Computed values

anatase cell of 8 TiO2 units in which aluminum replaces 2 of the titanium atoms and 1 oxygen atom is missing, lowest arrangement found, (001) film at 0% biaxial strain, space group P-1, the ideal anatase cell's axes a ≤ b, single domain at 0 K and fixed strain / r2SCAN+rVV10 with PBEsol's Born charges and ε∞ (remark: this method missed its lab check; the anatase cell is partly reconstructed) / lowest principal static permittivity: 14.2 / middle principal static permittivity: 18.6 / highest principal static permittivity: 22.5
KTaO3 in its perovskite form, (001) film at +2% biaxial strain, space group Amm2, pseudocubic axes a ≤ b, single domain at 0 K and fixed strain / LDA (remark: the same calculation in r2SCAN+rVV10 missed its lab check; the cell is polar, so this may be a frozen ferroelectric's response; the soft mode is very sensitive to the pseudopotentials) / lowest principal static permittivity: 43.0 / middle principal static permittivity: 46.2 / highest principal static permittivity: 61.4
rutile TiO2 with 4 Ta for Ti and 1 Ti vacancy in 16 formula units, lowest arrangement found, stress-free, space group F222, the ideal rutile cell's axes a ≤ b, single domain at 0 K and fixed strain / r2SCAN+rVV10 with PBEsol's Born charges and ε∞ (remark: this method missed its lab check; the rutile cell can't hold a distortion that may lower it; functionals disagree on whether it's polar; undoped rutile TiO2 comes out much too soft) / lowest principal static permittivity: 119 / middle principal static permittivity: 171 / highest principal static permittivity: 1310
SrTiO3 in its perovskite form, (111) film at +2% biaxial strain, space group P1, pseudocubic axes a ≤ b ≤ c, single domain at 0 K and fixed strain / LDA (remark: the same calculation in r2SCAN+rVV10 missed its lab check; a very soft mode makes the permittivity uncertain normal to the film; functionals disagree over twofold along one direction; functionals give different space groups; the cell is polar, so this may be a frozen ferroelectric's response; omits the quantum motion that keeps real SrTiO3 non-polar) / lowest principal static permittivity: 130 / middle principal static permittivity: 209 / highest principal static permittivity: 670
(Nd + Ta)-doped rutile TiO2 (8-f.u. cell, Ti sites substituted with 1 Nd and 1 Ta), lowest-energy arrangement identified, unstressed, P1, a ≤ b in the ideal rutile setting, single-domain constant-strain response at 0 K / GGA-PBEsol (remark: the same calculation in r2SCAN+rVV10 missed its lab check; functionals give different forms of the rutile cell; functionals disagree over twofold along one direction; the cell is polar, so this may be a frozen ferroelectric's response; undoped rutile TiO2 comes out much too soft) / lowest principal static permittivity: 15.2 / middle principal static permittivity: 47.0 / highest principal static permittivity: 49.3
perovskite cell of 4 SrTiO3 units with 1 of its titanium atoms replaced by hafnium, (111) film at +2% biaxial strain, space group P1, pseudocubic axes a ≤ b ≤ c, single domain at 0 K and fixed strain / LDA (remark: the same calculation in r2SCAN+rVV10 missed its lab check; for one orientation of the dopants; the cell is polar, so this may be a frozen ferroelectric's response; omits the quantum motion that keeps real SrTiO3 non-polar) / lowest principal static permittivity: 47.2 / middle principal static permittivity: 87.6 / highest principal static permittivity: 117
perovskite SrHfO3 supercell of 8 formula units with 1 Hf replaced by Y and another 1 by Ta, lowest arrangement found, stress-free, space group P-1, pseudocubic axes a ≤ b ≤ c, single domain at 0 K and fixed strain / r2SCAN+rVV10 with PBEsol's Born charges and ε∞ (remark: this method missed its lab check) / lowest principal static permittivity: 26.7 / middle principal static permittivity: 33.6 / highest principal static permittivity: 38.3
perovskite SrTiO3 supercell of 8 formula units with 1 O replaced by N and another 1 by F, 0 K clamped monodomain response, lowest-energy atomic arrangement found, zero-stress geometry in P1, axes a_pc ≤ b_pc ≤ c_pc / r2SCAN+rVV10 with PBEsol's Born charges and ε∞ (remark: this method missed its lab check; a very soft mode makes the permittivity uncertain along one axis; functionals disagree on how polar it is; the cell is polar, so this may be a frozen ferroelectric's response; its symmetry isn't settled; omits the quantum motion that keeps real SrTiO3 non-polar) / lowest principal static permittivity: 95.7 / middle principal static permittivity: 272 / lower bound on the highest principal static permittivity: 250
rutile TiO2 codoped with 1 Al_Ti and 1 F_O per 8 f.u., (101) film with in-plane lattice fixed to RuO2, most favorable arrangement found, P1 symmetry, in the ideal rutile frame, one domain, fixed-cell response at 0 K / r2SCAN+rVV10 with PBEsol's Born charges and ε∞ (remark: this method missed its lab check; for one orientation of the dopants; undoped rutile TiO2 comes out much too soft) / lowest principal static permittivity: 63.8 / middle principal static permittivity: 86.5 / highest principal static permittivity: 107
anatase TiO2 with 2 Er for Ti and 1 O vacancy in 12 formula units, lowest arrangement found, stress-free, space group P1, the ideal anatase cell's axes a ≤ b, single domain at 0 K and fixed strain / LDA (remark: the same calculation in r2SCAN+rVV10 missed its lab check) / lowest principal static permittivity: 20.8 / middle principal static permittivity: 36.2 / highest principal static permittivity: 45.8
Sr4Ti3O10 (Ruddlesden-Popper), (001) film at +3% biaxial strain, space group Aea2, the ideal Ruddlesden-Popper cell's axes a ≤ b, single domain at 0 K and fixed strain / LDA (remark: the same calculation in r2SCAN+rVV10 missed its lab check; the Ruddlesden-Popper cell can't hold tilts that may lower it; the cell is polar, so this may be a frozen ferroelectric's response) / lowest principal static permittivity: 25.3 / middle principal static permittivity: 45.2 / highest principal static permittivity: 68.2
anatase TiO2 supercell of 8 formula units with 4 Al and 4 Ta substituting for Ti, lowest-energy config. found, stress = 0, SG P2/c, ideal anatase axes, a ≤ b, single domain, const. strain, T = 0 K / LDA (remark: the same calculation in r2SCAN+rVV10 missed its lab check) / lowest principal static permittivity: 12.0 / middle principal static permittivity: 12.9 / highest principal static permittivity: 14.4